With r²SCAN, we obtain for Bi2Ti2O7 in Fd-3m a nearest neighbours (Ti–O) of 1.98 Å and a nearest neighbours (Bi–O) of 2.23 Å.

Calculations on orthorhombic La5RuSn2 in Pbam with r²SCAN yield a nearest neighbours (La–Ru) of 2.69 Å and a nearest neighbours (La–Sn) of 3.31 Å.

With r²SCAN+U, we obtain for rhombohedral Rb2PdPu3O12 in R-3 a nearest neighbours (Pu–O) of 1.92 Å, a nearest neighbours (Pd–O) of 1.98 Å and a nearest neighbours (Rb–O) of 3.27 Å.

Calculations on monoclinic Li3TbY2S6 in C2/m with r²SCAN yield a nearest neighbours (Li–S) of 2.73 Å, a nearest neighbours (Y–S) of 2.73 Å and a nearest neighbours (Tb–S) of 2.74 Å.

With r²SCAN, we obtain for hexagonal Sc4InAlN2 in P-6m2 a nearest neighbours (Sc–N) of 2.21 Å, a nearest neighbours (Sc–Al) of 3.03 Å and a nearest neighbours (Sc–In) of 3.14 Å.

Calculations on orthorhombic MnCo3 in Pmmn with r²SCAN yield a nearest neighbours (Co–Co) of 2.31 Å and a nearest neighbours (Mn–Co) of 2.42 Å.

With r²SCAN, we obtain for tetragonal Sc3PdAl2 in P4/mmm a nearest neighbours (Sc–Pd) of 2.85 Å and a nearest neighbours (Sc–Al) of 2.92 Å.

Calculations on monoclinic K2SrCaF6 in P21/c with r²SCAN yield a nearest neighbours (Ca–F) of 2.25 Å, a nearest neighbours (Sr–F) of 2.39 Å and a nearest neighbours (K–F) of 2.64 Å.

With r²SCAN, we obtain for monoclinic Tl2Cd2UO6 in C2/m a nearest neighbours (U–O) of 2.09 Å, a nearest neighbours (Cd–O) of 2.33 Å and a nearest neighbours (Tl–O) of 2.80 Å.

Calculations on rhombohedral La3Ag2Ga7 in R-3m with r²SCAN yield a nearest neighbours (Ag–Ga) of 2.69 Å, a nearest neighbours (Ga–Ga) of 2.72 Å, a nearest neighbours (La–Ga) of 3.24 Å and a nearest neighbours (La–Ag) of 3.28 Å.

Calculations on monoclinic Zn2Mn(PO4)2 in P21/c with r²SCAN+U yield a nearest neighbours (P–O) of 1.52 Å, a nearest neighbours (Zn–O) of 1.93 Å and a nearest neighbours (Mn–O) of 2.09 Å.

With r²SCAN, we obtain for tetragonal Ti2NiSi2 in P4/mbm a nearest neighbours (Ni–Si) of 2.31 Å and a nearest neighbours (Ti–Si) of 2.53 Å.

Calculations on hexagonal CuSc4N3 in P63/mmc with r²SCAN yield a nearest neighbours (Sc–N) of 2.19 Å and a nearest neighbours (Cu–Sc) of 2.81 Å.

Calculations on monoclinic ordered Ta0.4Nb0.6 in C2/m with r²SCAN yield a nearest neighbours (Nb–Nb) of 2.82 Å and a nearest neighbours (Ta–Nb) of 2.84 Å.

Calculations on tetragonal Sr2Ni3IrGe4 in P-4m2 with r²SCAN yield a nearest neighbours (Ni–Ge) of 2.42 Å, a nearest neighbours (Ir–Ge) of 2.47 Å and a nearest neighbours (Sr–Ni) of 3.18 Å.

With r²SCAN+rVV10, we obtain for trigonal Ba6RhO in P-31m a nearest neighbours (Ba–O) of 2.80 Å and a nearest neighbours (Ba–Rh) of 2.96 Å.

With r²SCAN, we obtain for orthorhombic SrAuO2 in Pmma a nearest neighbours (Au–O) of 2.05 Å and a nearest neighbours (Sr–O) of 2.50 Å.

With r²SCAN, we obtain for Ba7In3O2 in Cmmm a nearest neighbours (Ba–O) of 2.67 Å, a nearest neighbours (In–In) of 3.49 Å and a nearest neighbours (Ba–In) of 3.64 Å.

With r²SCAN, we obtain for K3Ac2BiO6 in C2/m a nearest neighbours (Bi–O) of 2.45 Å, a nearest neighbours (Ac–O) of 2.53 Å and a nearest neighbours (K–O) of 2.80 Å.

Calculations on Bi2MgAlO6 in P21/c with r²SCAN yield a nearest neighbours (Al–O) of 1.91 Å, a nearest neighbours (Mg–O) of 2.07 Å and a nearest neighbours (Bi–O) of 2.24 Å.

Calculations on trigonal ThNiSiH in P3m1 with r²SCAN yield a nearest neighbours (Ni–H) of 1.61 Å, a nearest neighbours (Ni–Si) of 2.38 Å and a nearest neighbours (Th–H) of 2.40 Å.

Calculations on YNiSn2 in Cmcm with r²SCAN yield a nearest neighbours (Ni–Sn) of 2.43 Å and a nearest neighbours (Y–Sn) of 3.29 Å.

With r²SCAN, we obtain for tetragonal Ca2Rh5ZnB2 in P4/mbm a nearest neighbours (Rh–B) of 2.18 Å, a nearest neighbours (Rh–Zn) of 2.68 Å and a nearest neighbours (Ca–B) of 2.71 Å.

With r²SCAN, we obtain for cubic Ti2IrCu in Fm-3m a nearest neighbours (Ti–Cu) of 2.67 Å and a nearest neighbours (Ti–Ir) of 2.67 Å.